DFT results

We ran r²SCAN on ZnSnN2 (zinc tin nitride) [Pmc2_1] and found that its calculated density is 6.55 g/cc, its energy above the convex hull of competing phases is -70 meV atom⁻¹ and its cohesive energy (E_coh) is 3.67 eV/atom.
We ran r²SCAN on Sr2AgO3 (strontium silver oxide) [Immm] and found that its calculated density is 5.85 g/cc, its energy above the convex hull of competing phases is -10 meV atom⁻¹, its cohesive energy (E_coh) is 4.61 eV/atom and its DOS(EF) is 0.10 per eV per atom.
When intermetallic TiIr3Al2 [P-3m1] is calculated with r²SCAN, the calculated density is 13.39 g/cc, the energy above the convex hull of competing phases is 60 meV atom⁻¹, the cohesive energy (E_coh) is 6.54 eV/atom and the DOS(EF) is 0.34 per eV per atom.
We ran r²SCAN on intermetallic Tb2Tl [P6_3/mmc] (without spin polarization) and found that its calculated density is 10.25 g/cc and its DOS(EF) is 1.521 per eV per atom.
When BiSbTe3 [P2/m] is calculated with r2SCAN+rVV10, the calculated density is 6.94 g/cc, the energy above the convex hull of competing phases is 0 meV atom⁻¹ and the cohesive energy (E_coh) is 2.75 eV/atom.
When Ti4As3 (titanium arsenide) [I-43d] is calculated with r²SCAN, the calculated density is 6.15 g/cc, the energy above the convex hull of competing phases is 39 meV atom⁻¹, the cohesive energy (E_coh) is 4.90 eV/atom and the DOS(EF) is 0.84 per eV per atom.
When Sc2Hf2N3 (scandium hafnium nitride) [C2/m] is calculated with r²SCAN, the calculated density is 8.77 g/cc, the energy above the convex hull of competing phases is 71 meV atom⁻¹, the cohesive energy (E_coh) is 6.82 eV/atom and the DOS(EF) is 0.28 per eV per atom.
Measurements on TlPbCuAs2S5 (P-1) find a density of 5.71 g/cm³ (wallisite, calculated from X-ray cell). We ran r²SCAN on TlPbCuAs2S5 [P-1] and found that its calculated density is 5.40 g/cc, its energy above the convex hull of competing phases is 14 meV atom⁻¹ and its cohesive energy (E_coh) is 3.28 eV/atom.
We ran r²SCAN on LaP5 (lanthanum phosphide) [P2_1/m] and found that its calculated density is 3.68 g/cc, its energy above the convex hull of competing phases is -14 meV atom⁻¹ and its cohesive energy (E_coh) is 4.18 eV/atom.
Experiment gives LuAlO3 (Pnma) a density of 8.3 g/cm³ (perovskite, single crystal, Ce-activated). When orthorhombic LuAlO3 is calculated with r2SCAN+D4, the calculated density is 8.43 g/cc and the energy above the convex hull of competing phases is -1 meV atom⁻¹.
When ordered GaSb0.125As0.875 [F-43m] is calculated with r2SCAN+rVV10, the calculated density is 5.38 g/cc, the energy above the convex hull of competing phases is 19 meV atom⁻¹ and the cohesive energy (E_coh) is 3.42 eV/atom.
When Hg24Zn7TaSe32 [I-42m] is calculated with r2SCAN+rVV10, the calculated density is 7.54 g/cc, the energy above the convex hull of competing phases is 63 meV atom⁻¹, the cohesive energy (E_coh) is 2.29 eV/atom and the DOS(EF) is 0.04 per eV per atom.
Measurements on ZnInGaO4 (R-3m) find a density of 6.1 g/cm³ (single crystal, epitaxial film, X-ray reflectivity). When ZnInGaO4 (zinc indium gallium oxide) [Cm] is calculated with r²SCAN, the calculated density is 6.36 g/cc, the energy above the convex hull of competing phases is 8 meV atom⁻¹ and the cohesive energy (E_coh) is 4.45 eV/atom.
We ran r²SCAN on Sm2PdO4 (samarium palladium oxide) [Cmce] and found that its calculated density is 8.01 g/cc and its energy above the convex hull of competing phases is 17 meV atom⁻¹.
We ran r2SCAN+rVV10 on Al2GeI8 [C2/m] and found that its calculated density is 4.31 g/cc, its energy above the convex hull of competing phases is 9 meV atom⁻¹ and its cohesive energy (E_coh) is 2.73 eV/atom.
When Ca3AlO (calcium aluminum oxide) [Pm-3m] is calculated with r²SCAN, the calculated density is 2.42 g/cc, the energy above the convex hull of competing phases is 13 meV atom⁻¹, the cohesive energy (E_coh) is 3.94 eV/atom and the DOS(EF) is 0.54 per eV per atom.